Formula, Case, Theory, Remark, "Surface energy γ (mean of both faces, relative to the crystal and free HF at 0 K) [J m⁻²]", Relative energy ΔE taking the bulk m-phase (P21/c) and isolated HF at 0 K as zero [meV per cation], Binding energy per adsorbed HF relative to the pristine film (negative for favorable binding) [eV]
unsupported (1̄01) nanosheet comprising 8 cationic layers of m-Hf₀.₅Zr₀.₅O₂ (P21/c), "Hf planes alternating with Zr planes, HF coverage: 3 per 35 Å² cell on each face", r²SCAN+rVV10, not checked against measurements, -0.94, -257.4, -1.945